1. cubic Y2O3 (Ia-3), Cu on Y's site, charge +2, spin 1, on the Y site with 6 O at a mean 2.28 Å, about C1 symmetry, nucleus: O with 3 Y at 2.30 to 2.36 Å, with the most spin, mean of 2 alike: r²SCAN on HSE06 geometries (remark: a lower, rearranged state exists; in a test radical the isotropic part was over 25% off the all-electron value) isotropic hyperfine parameter a for ¹⁷O -44.4 MHz, axial component of the ¹⁷O hyperfine tensor, (A∥ − A<sub>iso</sub>)/2 -57.0 MHz
2. Au substituted at the Ni position in non-crystalline Ni<sub>55</sub>W<sub>45</sub>, average over sites: r2SCAN (remark: a learned potential made the glass) Bader charge of Au -0.91 e, QTAIM atomic volume of Au 17.2 Å3, magnetic moment of the gold atom, m(Au) 0 μB, shortest interatomic distance from Au 2.45 Å
3. hydroxylated α-Al<sub>2</sub>O<sub>3</sub>(0001) surface with 15.3 bridging OH groups per nm², band of the O-H stretch of hydrogen-bonded OH bonded to two Al (the lower in wavenumber of 2 such; one mode per cell) at the reacting site before the step O-H* + O-Hf(OH)3* → (O)2Hf(OH)2* + H2O (earlier: HfCl4 binds at O-H and loses Cl as HCl, then H2O replaces the grafted group's Cl with OH, releasing HCl (three times)), A<sub>cell</sub> = 1.4 nm²: PBEsol (remark: such values missed their lab check in r2SCAN+rVV10) harm. freq. 3312 cm^-1
4. carbon (Fd-3m, cubic), Cr at a substitutional site (Cr<sub>C</sub>), charge -1, spin 1/2, about D2d symmetry, nucleus: C with 4 C at 1.52 to 1.54 Å, 5.05 Å from the atom with the most spin, mean of 4 alike: r²SCAN on HSE06 geometries (remark: in a test radical the isotropic part was over 25% off the all-electron value) carbon-13 contact hyperfine coupling 1.84 MHz, dipolar ¹³C hyperfine coupling constant T (A∥ = a<sub>iso</sub> + 2T) 0.14 MHz
5. interstitial H in the Rh(100) subsurface, least strongly bound atom of the H adlayer (15.5 nm⁻², 9 per cell), lowest-energy site at a depth of up to 2.15 Å, other adatoms remaining on the surface: rev-vdW-DF2 height of H relative to the top atomic plane of the clean surface -1.81 Å, shortest H–Rh distance 1.93 Å, r(H···H) to the closest other H in the layer 3.32 Å, Bader charge on H -0.05 e
6. a-InZnO (In:Zn = 1:2), O atom (bonded to 3 In and 1 Zn; 3.31 Å from the defect) at interstitial H (charge -1; as H on metal; nearest metals In at 1.9 Å, In at 2.0 Å, Zn at 2.8 Å, In at 2.9 Å and Zn at 3.1 Å): HSE06 on r²SCAN geometries (remark: such values missed their lab check; a learned potential made the glass; usually not the lowest form at this charge) ¹⁷O C_Q 2.28 MHz
7. monolayer GaInS<sub>2</sub>Se in the α-In<sub>2</sub>Se<sub>3</sub> structure (bottom to top: S-Ga-Se-In-S), relaxation started from the polar configuration with the tetrahedral metal site below the octahedral one: r²SCAN+rVV10 (remark: not checked against measurements; another form is lower than the polar one) top of the valence band at 0.17 of the distance from Γ to M referred to the vacuum level above -6.808 eV, Γ-point CB edge position vs. top vacuum level -5.958 eV
8. reaction Al(EtCp)(CH3)2* → Al(CH3)2* + (EtCp)* on Al/Co-terminated CoAl(110): rev-vdW-DF2 (remark: this method missed its lab check; an adsorbate's ring lies on the surface, and has nearly left its metal; only an estimate, as no saddle converged) forward activation barrier from the adsorbed reactant 0.26 eV
9. (111) surface of β-PbF<sub>2</sub>, reaction Pb* + 2 F* + H2(g) → Pb vacancy + PbHF(g) + HF(g) at a top Pb atom (originally bonded to 7 F), A = 1.35 nm² per surface cell: ωB97M-V//r²SCAN+rVV10 (remark: r2SCAN+rVV10 missed its lab check on which materials etch; may include a rearrangement of the surface; the vacancy's form may be peculiar to r2SCAN+rVV10) overall reaction energy per atom removed 4.00 eV
10. reconstructed m-HfO<sub>2</sub>(001) (initially bare) with 0.9 per nm² of O→2 Br substitutions, recoil ejection of Br from the surface, 1.06 nm² slab at 0 K, Br launched along the outward normal from 0.69 Å below the top atom, 3 bonds to substrate Hf: HSE06 on r²SCAN geometries (remark: not checked against measurements) energy cost of removing a neutral bromine atom with all atomic positions fixed 5.33 eV
11. non-crystalline In–Ga–Zn oxide with [In]:[Ga]:[Zn] = 2:1:1, In atom (bonded to 5 O; 3.80 Å from the defect) at an O vacancy holding one H (charge -1; as H on metal; the missing O was bonded to 2 In and 1 Ga; nearest metals In at 2.0 Å, In at 2.1 Å, Ga at 2.1 Å, Zn at 2.7 Å and Zn at 3.2 Å): r2SCAN (remark: such values missed their lab check, which had only other elements; a learned potential made the glass; it may ionize in a larger cell; metals trap two of the electrons, and in HSE06 such forms are almost never as stable as charge +1; the sign means little, as η is near 1) ¹¹⁵In quadrupole coupling C_Q (eQV_zz/h) -300 MHz, asymmetry parameter of the nuclear quadrupole interaction 0.90
12. Sc substituting for one Si atom at a depth of 4.4 Å in Si-terminated tetragonal WSi<sub>2</sub>(112): r²SCAN+rVV10 on rescaled rev-vdW-DF2 geometries (remark: the same calculation in rev-vdW-DF2 missed its lab check on pure metals) substitutional energy of Sc at the Si site (μ_Sc and μ_Si from the pure solids) 1.08 eV
13. ZnInGaO4 (R3m), interstitial Si, ordered model, charge +4: r2SCAN (remark: rough, as an atom is too loosely held to be harmonic; its structure depends on the supercell's size) bond-stretching force constant k between Si and its nearest O neighbor 20.1 eV/Å², bond-stretching force constant between silicon and each of its 2nd to 3rd closest oxygen atoms 18.6 eV/Å², spring constant along the line from silicon to the 4th closest oxygen atom 16.9 eV/Å²
14. Q³ α-cristobalite SiO<sub>2</sub>(101) surface (4.9 SiOH nm⁻²), band of the torsion of OH bonded to Si (one mode per cell) at the reacting site before the step Hf-O-H* + SiH(NMe2)3 → Hf-O-SiH(NMe2)2* + HNMe2 (earlier: HfCl4 binds at O-H and loses Cl as HCl, then H2O replaces the grafted group's Cl with OH, releasing HCl (three times)), A<sub>cell</sub> = 1.6 nm²: r²SCAN+rVV10 (remark: such values missed their lab check in r2SCAN+rVV10) harm. freq. 813 cm^-1
15. a 5-atom Zn cluster on bare tetragonal W2N(001), of the β-Mo2N type, lowest form found, unreacted with the surface: RPBE (remark: the same calculation in r2SCAN+rVV10 missed its lab check; the surface is metastable, as it has a lower form) per-atom dissociation energy of the supported cluster into isolated adatoms 0.09 eV, detachment energy of one atom to an isolated adatom 0.28 eV, E<sub>form</sub> per atom (vs. bulk metal) -0.42 eV, binding energy per atom relative to free atoms (positive = bound) 1.16 eV, energy required to break up into separate 3- and 2-atom clusters on the surface 1.01 eV
16. TiRu (Pm-3m, cubic), vacancy-assisted Au migration, at a Ti lattice site with a paired Ti vacancy, rich limits bounded by the pure elements or by spontaneously forming vacancies, no competing compounds included: RPBE on r²SCAN geometries (remark: the same calculation in r2SCAN missed its lab check; may not be converged with the cell's size; an upper bound; diffusion in real samples may be far faster) activation energy for diffusion including vacancy formation in the ruthenium-rich limit 4.57 eV, activation energy for diffusion including vacancy formation in the titanium-rich limit 6.05 eV